Calculated properties

oxygen vacancy in amorphous Ga–Zn–O (Ga:Zn = 5:1), N = 174 atoms, sample 8, EF − E_CBM = 0, with respect to ½O2 by HISS (remark: a learned potential made the glass; not checked against measurements) -> ΔEf(min) + ΔEm(long-range) for charge state +2 6.22 eV
H interstitial in amorphous In-Zn-O (In:Zn = 1:2), N = 156 atoms, sample 2, EF − E_CBM = 0, with respect to ½H2 by DD-PBE0 (remark: a learned potential made the glass; the activation energy is too high, to judge by measurements; corrected for the glass's own relaxation) -> ΔEf(min) + ΔEm(long-range) for charge state +1 0.27 eV